Computed values

titanium disulfide [I41/amd], Ru substitutional on Ti, 1 in 8 / WC (remark: doubtful: it includes the strain energy of another functional's geometry) / substitution energy: 3.38 eV